[optB88-vdW//rev-vdW-DF2] the reaction SiClCH2CHCH2* → CH2CHCH2* + SiCl* on Si-terminated IrSi(011) (axes b < a < c) (remark: the same calculation in rev-vdW-DF2 missed its lab check; no saddle was found on the path): energy of the proposed path's top above the adsorbed reactant = 0.75 eV
[B2GP-PLYP-D3(BJ)//ωB97X-D3(BJ)] electron-impact ion-pair formation from gas-phase HfCl2(NH3) giving HfCl(NH3)⁺ and Cl⁻ (remark: not checked against measurements): thermochemical threshold energy at 0 K = 7.26 eV
[r2SCAN+rVV10] bare Cu(111), bis(ethylcyclopentadienyl)ruthenium adsorbed on a full inhibitor layer of CF3COOH (bound by CF3COOH → C2O2F3* + ½ H2; 6.1 per nm²), less one molecule per cell,, 1.48 nm² cell (remark: not checked against measurements; the adsorbed precursor is ionized, so this holds only at about one per cell): molecular adsorption energy (negative if bound) = -1.11 eV
[B2GP-PLYP-D3(BJ)//ωB97X-D3(BJ)] the gas-phase ion-pair formation e⁻ + YCl2(NCO) → YCl2⁺ + NCO⁻ + e⁻ (remark: not checked against measurements): thermochemical threshold energy at 0 K = 8.41 eV
[ωB97M-V//ωB97X-D3(BJ)] gas-phase dissociation AlH(NHtBu)⁻ → AlH⁻ + NHtBu (remark: not checked against measurements): dissociation energy at 0 K = 3.69 eV
[transition-state theory on r2SCAN+rVV10 with PBEsol's prefactor] individual Ru adatom on the (10-10) face of ruthenium (remark: this method missed its lab check on barriers; functionals disagree on its spin; the slab's magnetism may be an artefact; the prefactor is assumed, and may be tenfold off): rate per path of exchange with a surface atom (25 °C) = 1.3e-18 s⁻¹, rate per path of exchange with a surface atom (100 °C) = 2e-12 s⁻¹, rate per path of exchange with a surface atom (250 °C) = 2.3e-05 s⁻¹, rate per path of exchange with a surface atom (400 °C) = 0.18 s⁻¹
[optB88-vdW//rev-vdW-DF2] WO2Br* dissociation to WO2* + Br* at the (110) surface of tungsten (remark: this method puts whole depositions too far uphill): reaction energy (each species adsorbed separately) = -0.65 eV
[ωB97X-D3(BJ)] gaseous SiCl2(SMe2)⁺, doublet, cation of: dichloro(dimethyl sulfide)silicon: zero-point energy = 2.249 eV
[HSE06] HfO2 (space group #29), Al substituting for Hf, charge 0, spin 1/2, about C1 symmetry, nucleus: O with 3 Hf at 2.02 to 2.10 Å, 2.8 Å from the atom with the most spin (remark: a lower, rearranged state exists; the electron may be partly the host's own): net p spin on the atom (in its PAW sphere) = 0.014 electrons
[HSE06 on r2SCAN geometries] amorphous oxide with a metal composition of In:Ga:Zn = 1:1:4, Zn atom (bonded to 4 O; 2.65 Å from the defect) at interstitial H (charge -1; as H on metal; nearest metals Zn at 1.6 Å, Zn at 2.0 Å, Zn at 2.5 Å, Zn at 2.7 Å and Zn at 3.1 Å) (remark: such values missed their lab check; a learned potential made the glass; usually not the lowest form at this charge): quadrupole coupling C_Q of ⁶⁷Zn = 19.8 MHz
[HSE06 on r2SCAN+rVV10 geometries] free-standing (100) slab of monoclinic (P21/c) ZrO2 with 2 cation layers, without adsorbed species (remark: this method missed its lab check; the k-mesh can miss a band edge): ionisation energy (from the bulk band edge, mean of both faces) = 8.25 eV
[PBEsol on r2SCAN geometries] SiC (space group P63mc), single Shockley stacking fault (3,1) on (0001), 4H polytype, Zhdanov numbers counted towards the Si face, under 2% tensile biaxial strain in the plane (remark: not checked against measurements): fault energy = 16.2 mJ/m²